With MACE-MPA-0 (machine-learned potential), we obtain for orthorhombic nickel germanide an enthalpy of formation of -0.3 eV atom⁻¹.
With r²SCAN, we obtain for a neutral Ti vacancy (site 1 of 3) in ZrTi$_{3}$Pt$_{4}$Si$_{4}$ (Pm, No. 6) (24-site supercell, all Δμ = 0 relative to the elemental phases) a formation enthalpy of 3.1 eV.